MgCa3Te4 (Cmmm, orthorhombic) was studied in r2SCAN, where its lowest E_f (antisite pair) equals -0.07 eV.
Within r²SCAN+rVV10, β-GaInO3 is found to have an enthalpy of formation of -2.0 eV per atom.
a (1 1 0)-oriented ZnMgRb2F6 surface (P4/mmm, tetragonal) was studied in HSE06, as a correction to r²SCAN (remark: from the mean of two faces 2.0 eV apart; about 0.7 eV more on a face of like energy), where its E_vac − EC (HSE06) equals 0.34 eV and its HSE06 ionization potential of the most stable surface equals 8.01 eV.
Within NEVPT2, ZnSe is found to have a Co²⁺ ⁴A_2 → ⁴T_1(F) transition energy of 0.781 eV and a Co²⁺ ⁴A_2 → ⁴T_1(P) transition energy of 2.32 eV.
SrBaAs3 (Pnna, orthorhombic) was studied in r²SCAN+rVV10, where its bulk modulus B0 equals 42 GPa.
Within r2SCAN, ZrHfO (P-31m, trigonal) is found to have a γ (most stable face and termination) of 1.39 J m-2 and a work function of the most stable termination of the lowest-energy surface of 4.17 eV.
Within r2SCAN, Nb24Si48N (C2, monoclinic) (ISPIN = 1) is found to have an enthalpy of formation of -0.5 eV per atom.
Mg2Sn2AsP3 (C2) was studied in r²SCAN+rVV10, where its atomic volume equals 25 Å³/atom.
Within r²SCAN+rVV10, TeO3 (R-3c) is found to have a magnetic moment per atom of 0.0 μ_B/atom.
AlAgSeS (Cc, monoclinic) was studied in r²SCAN+rVV10, where its bulk modulus B0 equals 64 GPa.
The (201) surface of Ba3SeO6 (C2/m) was studied in r²SCAN+rVV10, where its specific surface energy equals 0.9 J m-2.
In24GeSi23O72 (P312, trigonal) was studied in r2SCAN, where its atomic volume equals 13 Å³/atom.